Computed values

compound, system, functional, remark, result
"HI* → H* + I* elementary step on the (112) facet of tetragonal WSi2 (Si termination, 6.4 I/nm² precoverage)", surface cell area 1.24 nm², optB88-vdW//rev-vdW-DF2, not checked against measurements; the surface itself rearranges, "reaction energy E_rxn, non-interacting separate adsorbates -0.89 eV"
amorphous indium-zinc oxide (1:1 In:Zn), "In atom (bonded to 5 O; to 6 O without the defect; 2.66 Å from the defect) at an O vacancy (charge +2; the missing O was bonded to 3 In and 1 Zn; nearest metals Zn at 1.8 Å, In at 2.5 Å, In at 2.7 Å, In at 2.7 Å and Zn at 3.0 Å)", r2SCAN, "such values missed their lab check, which had only other elements; a learned potential made the glass; includes a lasting rearrangement of the glass", ¹¹⁵In C_Q -316 MHz; quadrupolar asymmetry parameter η_Q 0.73